| formula | space group | system | method | remark | result |
|---|---|---|---|---|---|
| ordered Hf$_{0.5}$Zr$_{0.25}$Ti$_{0.25}$S$_2$ | No. 156 | neutral S vacancy defect (site 8 of 8), 36-atom host supercell, chemical potentials taken from the elemental phases | rVV10 | doubtful | ΔE$_f$ 4.02 eV |
| Nb$_5$B$_2$As | No. 69 | neutral N interstitial, 32-atom supercell | rev-vdW-DF2 | - | N(E) within ~0.4 eV of E$_F$ 0.350 states/eV per atom |
| VRh2Ga | P4/mmm | - | r2SCAN+SOC | - | formation enthalpy -0.58 eV atom⁻¹ |
| La$_2$MnPt$_9$ | No. 123 | neutral Pt vacancy defect (site 2 of 4), 24-atom host supercell, chemical potentials taken from the elemental phases | DFT-r2SCAN | doubtful: it includes the strain energy of another functional's geometry | ΔE$_f$ 0.52 eV |
| (101)-oriented ScNi$_2$Cu$_4$ surface | No. 139 | 3.7 Å thick film | DFT-r2SCAN | - | average nearest-neighbor distance 2.404 Å; slab thickness between the outermost nuclei 2.287 Å; minimum interatomic distance 2.287 Å |
| ordered W$_{0.5}$Mo$_{0.5}$S$_{0.5}$Se$_{1.5}$ | No. 160 | neutral W vacancy defect, 24-atom supercell | r2SCAN+D3(BJ) | doubtful: the moment doesn't fit the electron count, so bands are partly filled on this k-mesh | computed occupied-unoccupied gap 0.000 eV |
| (311)-oriented BaBi$_3$ surface | No. 221 | 6.1 Å thick film | HSE12s | - | work function φ 3.45 eV |
| B5P2AsSb2 | C2 | (100) surface, 15.3 Å film | DFT-r2SCAN | - | EA 4.44 eV |
| (010)-oriented Sr$_2$ZnGeN surface | No. 11 | 7.5 Å thick film | DFT-r2SCAN | - | average nearest-neighbor distance 2.210 Å; slab thickness between the outermost nuclei 5.671 Å; minimum interatomic distance 1.829 Å |
| Y3Te2Se | I4/mmm | - | SevenNet-0 (machine-learned potential) | - | atomic volume 27.9 Å^3/atom |
| (110)-oriented AgCu$_4$ surface | No. 139 | 7.5 Å thick film | r2SCAN+D4 | doubtful | N(E) within ~0.2 eV of E$_F$ 0.326 states/eV per atom |
| chalcopyrite CdGeAs2 | I-42d | Ru substituting for Ge, 1 in 8 | PET-MAD-S 1.6 (machine-learned potential) | - | energy of substitution 1.38 eV |